DFT results

compound, case, functional, remark, "minimum segregation energy over all sites, relative to a substitutional site in bulk NiSi (negative if bound) [eV]"
Ti on the Si site at the (101) twin boundary in MnP-type NiSi, 1 solute atom per 1.01 nm², DFT-PBEsol, not checked against measurements, -0.96
Sb substituting for Si at the coincidence interface of Pnma NiSi(010) with Ta-terminated WC-type TaN(0001), "one solute atom per 1.42 nm², matched at 5:19 surface cells, rotated by 7.4°, TaN strained by 3.5% and -3%", DFT-PBEsol, "not checked against measurements; an idealized interface, with no sites tried inside the TaN", -0.44